Calculated properties

When Ti2PtPd [Cmmm] is calculated with TM (remark: doubtful: it includes the strain energy of another functional's geometry), the formation energy per atom is -0.69 eV atom⁻¹. When SnHg2Cd2S5 [Imm2] is calculated with PBEsol, the formation energy per atom is -0.35 eV atom⁻¹. When NbTi2Ru3 [P4/mmm] is calculated with LDA (remark: doubtful: it includes the strain energy of another functional's geometry), the formation energy per atom is -0.54 eV atom⁻¹. We ran MACE-MPA-0 (machine-learned potential) on ZrGe2O6 [Cm] (remark: doubtful) and found that its formation energy per atom is -2.33 eV atom⁻¹. When TaV3WRu [Imm2] is calculated with LDA (remark: doubtful: it includes the strain energy of another functional's geometry), the formation energy per atom is -0.17 eV atom⁻¹. We ran PET-OMAD-S (machine-learned potential) on CaAg5Ga [I-4m2] and found that its formation energy per atom is -0.19 eV atom⁻¹. When LaPt2Si [R-3m] is calculated with r2SCAN, the formation energy per atom is -1.11 eV atom⁻¹. We ran r2SCAN+D3(BJ)-ATM on Nb4Mo3Pt [Pmmm] and found that its formation energy per atom is -0.26 eV atom⁻¹. We ran HSE06 on In3Zn [Pm-3m] (remark: doubtful: it includes the strain energy of another functional's geometry) and found that its formation energy per atom is 0.07 eV atom⁻¹. When MgRhCuIn [Pmmm] is calculated with MACE-MPA-0 (machine-learned potential), the formation energy per atom is -0.31 eV atom⁻¹. We ran LDA on Zr4InN2S [P-6m2] and found that its formation energy per atom is -1.69 eV atom⁻¹. We ran vdW-DF-C09 on Na2YBiTe4 [P2/m] and found that its formation energy per atom is -0.98 eV atom⁻¹. We ran vdW-DF-cx on La5AgS8 [I-4] (remark: doubtful: it includes the strain energy of another functional's geometry) and found that its formation energy per atom is -2.12 eV atom⁻¹. When Pb3S2Se [C2/c] is calculated with r2SCAN, the formation energy per atom is -0.68 eV atom⁻¹. We ran LDA on Mg2SbAsO6 [Cmcm] (remark: doubtful: it includes the strain energy of another functional's geometry) and found that its formation energy per atom is -2.24 eV atom⁻¹. We ran HSE06 on KNaO [P4/nmm] and found that its formation energy per atom is -1.10 eV atom⁻¹. When Nb2VS3 [R32] is calculated with PET-OMAD-S (machine-learned potential), the formation energy per atom is -1.05 eV atom⁻¹. We ran r2SCAN on HfZr3N4 [Pm-3m] and found that its formation energy per atom is -1.93 eV atom⁻¹. We ran PET-OMat-S (machine-learned potential) on CoCuAl2 [Imm2] and found that its formation energy per atom is -0.33 eV atom⁻¹. We ran optB88-vdW on In2Ga3As5 [I-4m2] (remark: doubtful: it includes the strain energy of another functional's geometry) and found that its formation energy per atom is -0.26 eV atom⁻¹. We ran PET-OMat-S (machine-learned potential) on LaPtGe2Sn [I4mm] and found that its formation energy per atom is -0.68 eV atom⁻¹. We ran SOGGA on KAgZnSeS [P-1] and found that its formation energy per atom is -0.65 eV atom⁻¹. We ran RPA@r2SCAN on LiNaSO4 [I-4] and found that its formation energy per atom is -2.02 eV atom⁻¹. When KCuSe [Cmcm] is calculated with SevenNet-l3i5 (machine-learned potential), the formation energy per atom is -0.69 eV atom⁻¹. When RbAsS2 [Cc] is calculated with optPBE-vdW, the formation energy per atom is -0.78 eV atom⁻¹. When Au6Ag [P4/mmm] is calculated with LDA, the formation energy per atom is 0.06 eV atom⁻¹. When CsRbSr2As2 [P4mm] is calculated with PET-MAD-S 1.6 (machine-learned potential), the formation energy per atom is -1.00 eV atom⁻¹. We ran PBEsol on Ti2PtAl3 [R-3m] and found that its formation energy per atom is -0.66 eV atom⁻¹. We ran optB86b-vdW on SrMgZn2H8 [Cmmm] (remark: doubtful: it includes the strain energy of another functional's geometry) and found that its formation energy per atom is -0.05 eV atom⁻¹. We ran PBEsol on Ta3NbW2 [P4/mmm] and found that its formation energy per atom is -0.06 eV atom⁻¹. We ran PBEsol on HfWZr2C4 [Pmmm] and found that its formation energy per atom is -0.70 eV atom⁻¹. When C2Si3 [C2/m] is calculated with HSE06 (remark: doubtful: it includes the strain energy of another functional's geometry), the formation energy per atom is 0.34 eV atom⁻¹.